Calculated properties

With LAK + Landauer transport, we obtain for Ru solute at the bcc Mo Σ13 (510)[001] STGB (sitting substitutionally on Mo positions, solute excess counted as 3.95 solute atoms per nm²) (remark: the same calculation in r2SCAN missed its lab check on pure metals' clean boundaries; may not be converged) an increase in resistance-area product over the clean boundary of 0.083 fΩ m², a resistance–area product (RA) of 0.708 fΩ m², an electron reflection coefficient R (mean) of 45.8 % and a Landauer–Büttiker conductance per unit area of 0.6470 ×10¹⁵ S/m².
Calculations on P solute at the fcc Cu Σ3 (111)[1-10] STGB (coherent twin) (sitting substitutionally on Cu positions, solute excess counted as 3.01 solute atoms per nm²) with r2SCAN + Landauer transport (remark: this method missed its lab check on pure metals' clean boundaries; the solute hardly binds there; the solute's site lies off the boundary plane; may not be converged) yield an increase in resistance-area product over the clean boundary of 0.213 fΩ m², a resistance–area product (RA) of 0.238 fΩ m², an electron reflection coefficient R (mean) of 21.0 % and a Landauer–Büttiker conductance per unit area of 0.8810 ×10¹⁵ S/m².
Calculations on Sn solute at the (10-11)[1-210] STGB in hcp Ru (sitting substitutionally on Ru positions, solute excess counted as 2.53 solute atoms per nm²) with LAK + Landauer transport (remark: the same calculation in r2SCAN missed its lab check on pure metals' clean boundaries; may not be converged) yield an increase in resistance-area product over the clean boundary of 0.32 fΩ m², a resistance–area product (RA) of 0.608 fΩ m², an electron reflection coefficient R (mean) of 49.8 % and a Landauer–Büttiker conductance per unit area of 0.8182 ×10¹⁵ S/m².